Computed values

Calculations on BaPbTi2O6 (space group Pmm2) (on the lattice of BaPbSn2O6) with DFT-r2SCAN (remark: doubtful) yield a mean electron effective mass of 0.89 m_e.

Calculations on AlInCl6 (space group C2) with rev-vdW-DF2 yield a mean electron effective mass of 0.75 m_e.

With DFT-r2SCAN, we obtain for AlScMgTe4 (space group I-4) (-1% uniaxial strain along [110]) a mean electron effective mass of 0.57 m_e.

Calculations on delafossite CuInO2 (space group R-3m) (+4.5% shear strain between [1-100] and [11-20]) with HLE16 yield a mean electron effective mass of 0.41 m_e.

Calculations on SrAg2S2 (space group I41/amd) with mBEEF (remark: doubtful: the result may have an error that comes from the set-up or the analysis) yield a mean electron effective mass of 0.37 m_e.

With vdW-DF-cx, we obtain for K4OBr2 (space group I4/mmm) (+1% uniaxial strain along [110]) a mean electron effective mass of 0.40 m_e.

With DFT-PBEsol, we obtain for Al4In2As3P3 (space group P3m1) (+1.5% biaxial strain in the (0001) plane) a mean electron effective mass of 0.36 m_e.

With TM, we obtain for lithium cyanide (space group Pnma) a mean electron effective mass of 1.41 m_e.